| compound | symmetry | theory | calculated minimum direct energy gap [eV] | expt. |
|---|---|---|---|---|
| rhombohedral BaTiO3 | R3m | DFT (r2SCAN) | 3.241 | BaTiO3 (tetragonal, P4mm): smallest direct gap 3.05 eV (single crystal, 298 K, from k^2 extrapolation, optical absorption edge) |
| monoclinic ZnHfO3 | Cm, monoclinic | RPBE | 3.175 | - |